Task: estimate the transition-state theory on RPBE//r2SCAN+rVV10 result for the reaction O-Co(EtCp)* + H2O → O-Co(OH)* + EtCpH (co-reactant's ligand exchange; following O-H* + Co(EtCp)2 → O-Co(EtCp)* + EtCpH; the grafted Co is bonded to one O and one OH of the surface) on α-cristobalite SiO2(101) with 4.9 single silanols per nm² (1.63 nm² cell) (remark: r2SCAN+rVV10 missed its lab check on barriers; a spin crossing wasn't calculated; its electronic state is in doubt).
Answer: log10 of the rate constant of crossing the barrier in s⁻¹ (from the adsorbed state, 100 °C) -0.4, log10 of the rate constant of crossing the barrier in s⁻¹ (from the adsorbed state, 200 °C) 2.5, log10 of the rate constant of crossing the barrier in s⁻¹ (from the adsorbed state, 300 °C) 4.4 and log10 of the rate constant of crossing the barrier in s⁻¹ (from the adsorbed state, 400 °C) 5.8

Q: What does transition-state theory on ωB97M-V//r2SCAN+rVV10 with a CCSD(T) cluster correction give for the etch step (*N)2(*NH)Si(NH2) + HCl(g) + H2O(g) → (*N)2(*NH)SiCl + H2O(g) + NH3(g) (HCl replacing NH2, with H2O as the proton's relay) on β-Si3N4(0001) with 6.0 NH2 and 6.0 NH per nm² (1.50 nm² cell) (remark: r2SCAN+rVV10 missed its lab check on barriers; a higher saddle may lie on the way; the saddle covers only a later part of the step)?
A: The log10 of the rate constant of crossing the barrier in s⁻¹ (from the adsorbed state, 25 °C) is -22.3, the log10 of the rate constant of crossing the barrier in s⁻¹ (from the adsorbed state, 250 °C) is -6.8 and the log10 of the rate constant of crossing the barrier in s⁻¹ (from the adsorbed state, 600 °C) is 1.5.

Q: What does transition-state theory on RPBE//r2SCAN+rVV10 give for the reaction SnH3* + H* → SnH2* + H2(g) (elimination from an adsorbed fragment; the group's H leaves with the other site's H) at neighbouring atoms of two dimers in one row (Ge-SnH3 and Ge-H) on otherwise H-covered Ge(001)-2×1 (2.56 nm² cell) (remark: not checked against measurements)?
A: The log10 of the rate constant of crossing the barrier in s⁻¹ (300 °C) is 0.7, the log10 of the rate constant of crossing the barrier in s⁻¹ (400 °C) is 2.8 and the log10 of the rate constant of crossing the barrier in s⁻¹ (500 °C) is 4.4.

Q: What does transition-state theory on HSE06-D3(BJ)//r2SCAN+rVV10 with a ωB97M-V cluster correction give for the reaction H* + H* → H2(g) (recombinative desorption) at neighbouring atoms of two dimers in one row (Ge-H and Si-H) on H-passivated Ge(001)-(2×1) (lateral cell area of 2.56 nm²) (remark: r2SCAN+rVV10 missed its lab check on barriers)?
A: The log10 of the rate constant of crossing the barrier in s⁻¹ (300 °C) is -8.5, the log10 of the rate constant of crossing the barrier in s⁻¹ (400 °C) is -5.2 and the log10 of the rate constant of crossing the barrier in s⁻¹ (500 °C) is -2.8.